CCCHO adsorbed on Rh(211); rev-vdW-DF2; nearest surface Rh distance from adsorbate C: 2.02 Å; nearest surface Rh distance from adsorbate O: 2.13 Å; max. C-C bond length (adsorbate): 1.44 Å; intramolecular C–H bond length of the adsorbed species: 1.11 Å; intramolecular C–O bond length of the adsorbed species: 1.26 Å